Computed values

| Formula | Symmetry | Case | Method | Remark | Surface energy [J/m2] |
|---|---|---|---|---|---|
| monoclinic Pt10GeSi4 (100) | C2/m | 10.2 Å film | GGA-PBEsol | - | 1.69 |
| TiNiP | Pnma | (001) surface, 6.9 Å film | HSE06 | doubtful: it includes the strain energy of another functional's geometry | 2.26 |
| tetragonal BaMg2AgSi (100) | I4mm | 6.8 Å film | PET-OMat-S (machine-learned potential) | - | 0.72 |
| orthorhombic Pd2Ge3 (100) | Pnma | 8.4 Å film | optPBE-vdW | doubtful: it includes the strain energy of another functional's geometry | 1.33 |